DFT results

[ωB97X-D3(BJ)] the transition state of the gas-phase reaction Hf(N(CH3)2)3Cp + Si(NH2)4 → Hf(N(CH3)2)2(NH2)Cp + Si(NH2)3(N(CH3)2), singlet path, step 1 of 2; second reactant: a molecular model of an amino group; surface modeled: silicon nitride: Hf–N separation for the bond that undergoes scission in the reaction = 2.15 Å, hafnium-nitrogen bond order from Mayer analysis for the bond that the reaction breaks = 0.85, Si–N separation for the bond that undergoes scission in the reaction = 1.76 Å, silicon-nitrogen bond order from Mayer analysis for the bond that the reaction breaks = 1.02, r(Hf–N) for the bond made in the reaction = 2.47 Å, bond order (Mayer) of the Hf–N bond formed on going from reactants to products = 0.40
[B3LYP-D4/C-PCM] the first transition state in the aqueous cleavage of the Hf-N bond of HfF3-NH2 (a cluster model of the oxidised surface of a nitride of Hf) by F⁻, 3 further explicit waters, etchant at 1 mol/L, a path on which the metal first binds the new group; at this point: Hf-F forms: internuclear distance of the scissile Hf–N bond to the leaving group = 2.367 Å, magnitude of the imaginary vibrational frequency = 128 cm⁻¹, d(Hf–F) of the forming bond = 2.848 Å, angle between the incoming and leaving groups at the reaction center = 64 °